Simulation summary

1. gaseous SO, name: sulfur monoxide: binary-encounter-Bethe (BEB) theory on Hartree-Fock orbitals with an ωB97M-V threshold (remark: not checked against measurements) rate coefficient for ionization by electron impact (Maxwell–Boltzmann distribution, k_BT_e = 2 eV) 9.4e-17 m³/s, rate coefficient for ionization by electron impact (Maxwell–Boltzmann distribution, k_BT_e = 3 eV) 7.9e-16 m³/s, rate coefficient for ionization by electron impact (Maxwell–Boltzmann distribution, k_BT_e = 5 eV) 5.3e-15 m³/s, rate coefficient for ionization by electron impact (Maxwell–Boltzmann distribution, k_BT_e = 10 eV) 2.8e-14 m³/s
2. gaseous In(C5Me5)Me2, name: dimethyl(pentamethylcyclopentadienyl)indium: binary-encounter-Bethe (BEB) theory on Hartree-Fock orbitals with an ωB97M-V threshold (remark: not checked against measurements) rate coefficient for ionization by electron impact (Maxwell–Boltzmann distribution, k_BT_e = 2 eV) 2.1e-15 m³/s, rate coefficient for ionization by electron impact (Maxwell–Boltzmann distribution, k_BT_e = 3 eV) 1.1e-14 m³/s, rate coefficient for ionization by electron impact (Maxwell–Boltzmann distribution, k_BT_e = 5 eV) 5.5e-14 m³/s, rate coefficient for ionization by electron impact (Maxwell–Boltzmann distribution, k_BT_e = 10 eV) 2.5e-13 m³/s